- gaseous SnH2Cl2, name: dichlorodihydridotin: CCSD(T)//ωB97X-D3(BJ) (remark: not checked against measurements) vertical ionization energy 11.43 eV, adiabatic ionization energy (AIE) 10.77 eV, EA (adiabatic) 1.32 eV, anion vertical electron detachment energy (VEDE) 3.05 eV